Calculated properties

r2SCAN run on PtMgSc in No. 62 finished: reflectance (450 nm) = 51 %, reflectance (550 nm) = 58 %, reflectance (633 nm) = 61 %, reflectance (650 nm) = 62 %
r2SCAN run on PtCaP in No. 187 finished: reflectance (450 nm) = 43 %, reflectance (550 nm) = 55 %, reflectance (633 nm) = 59 %, reflectance (650 nm) = 59 %
r2SCAN run on In₃Zr₂Mg₃ in No. 47 finished: reflectance (450 nm) = 48 %, reflectance (550 nm) = 52 %, reflectance (633 nm) = 54 %, reflectance (650 nm) = 53 %
r2SCAN run on TaPdZn2 in P4/mmm finished: reflectance (450 nm) = 40 %, reflectance (550 nm) = 51 %, reflectance (633 nm) = 57 %, reflectance (650 nm) = 60 %